Calculated properties

At the ωB97M-V/SMD//B3LYP-D4 level, aqueous YCl2(H2O)-OY(OH)2(H2O) (before any attack on the bond shown by the dash) shows a Wiberg bond index of the Y–O bond to the leaving group of 0.54, an IAO charge on the central Y atom of 1.39 e, an intrinsic atomic orbital (IAO) charge of the departing oxygen of -0.82 e, an E_HOMO of -10.327 eV and a LUMO level (possibly a diffuse orbital) of 0.377 eV.